Calculated properties

compound, space group, functional, mean electron effective mass [electron masses]
Cs2ThI6, Fm-3m, r²SCAN+rVV10, 3.60
K3NaCu2H6, P-3m1, r²SCAN, 0.99
SrMnO2Br, Cmcm, r²SCAN+U, 2.60
Ac2FePuO8, P-1, r²SCAN+U, 2.90
RbInH2, Pnma, r²SCAN, 0.26
Mg2Al3VS8, R-3m, r²SCAN, 4.30
CaGe(SO4)3, R3c, r²SCAN, 0.45
C5H6AgClN4O6, P-1, r²SCAN+rVV10, 14.00